Computed values

r2SCAN ΔSCF on r2SCAN+rVV10 geometries run on OH-terminated amorphous SiO2 (4.1 OH nm⁻²), V atom (in C3H7O2V; bonded to 2 O, and to 2 O of the surface) of the adsorbed product of the step O-H* + O-VO(OiPr)2* → (O)2VO(OiPr)* + iPrOH (earlier: VO(OiPr)3 binds at O-H and loses OiPr as iPrOH), coverage 0.69 per nm² (remark: its lab check passed, but had no case like this; one small patch, and a learned potential made the glass; the surface is metastable, as it has a lower form; its calibration, in a metal, may not carry over; the product may have lower forms; less sure, as electrons probably drifted into a level that the hole pulls down; less sure for a transition metal in a compound) finished: core-level V 2p3/2 binding energy (from the vacuum level of the adsorbate-free surface, calibrated to one measured line) = 523.54 eV